Simulation summary

- vacuum-separated HfO2 (011) slab containing 4 cation planes and constructed from the non-centrosymmetric orthorhombic structure (space group Pca2_1), polar c axis, 37 Å² surface cell with 3 H2O adsorbed per face and 1 H⁺ moved from the P+ face to the P− face: HSE06 on r2SCAN+rVV10 geometries (remark: this method missed its lab check; some molecules are loosely bound and turn easily; sensitive to the arrangement of H; the k-mesh can miss a band edge) bulk-referenced ionization potential of the positively polarized surface 7.40 eV, ionization energy (IE) from the bulk VBM at the face with negative polarization charge 7.49 eV
- unsupported 7-cation-layer Hf0.5Zr0.5O2 (010) slab cleaved from the monoclinic P21/c phase, plane-by-plane Hf/Zr ordering, uncovered surfaces: one-shot HSE06 on r2SCAN+rVV10 orbitals and geometries (remark: this method missed its lab check; the k-mesh can miss a band edge) bulk-referenced ionization potential (average of the two surfaces) 8.90 eV
- unsupported 8-cation-layer ZrO2 (001) slab cleaved from the monoclinic P21/c phase, bare slab, in-plane cell relaxed, areas from the unrelaxed cell: one-shot HSE06 on r2SCAN+rVV10 orbitals and geometries (remark: this method missed its lab check; the k-mesh can miss a band edge) bulk-referenced ionization potential (average of the two surfaces) 8.55 eV
- unsupported orthorhombic TiO2(100) film (α-PbO2 type, Pbcn, 5 cation layers), hkl relative to a 4.5 Å × 5.5 Å × 4.9 Å cell, unpassivated: one-shot HSE06 on r2SCAN+rVV10 orbitals and geometries (remark: this method missed its lab check; the k-mesh can miss a band edge) bulk-referenced ionization potential (average of the two surfaces) 8.86 eV
- vacuum-separated Hf0.5Zr0.5O2 (001) slab containing 6 cation planes and constructed from the non-centrosymmetric orthorhombic structure (space group Pca2_1), polar axis c, Hf and Zr in alternate planes, 1×2 cell, with 2 × (OH⁻ added on the positive face and H⁺ added on the negative face), doped with 1 La for Hf and 1 interstitial H per 53 Å² cell, dopants in the outermost cation layer at the polarization's positive face: one-shot HSE06 on r2SCAN+rVV10 orbitals and geometries (remark: not checked against measurements; sensitive to the arrangement of H; the k-mesh can miss a band edge) ionization energy at the positive polar face 6.90 eV, ionisation energy I of the surface with negative bound charge 6.47 eV, Eea (positively polarised face) 1.74 eV, electron affinity E_vac − EC on the side with negative bound polarization charge 1.31 eV, calculated electronic band gap (counting any surface states) 5.15 eV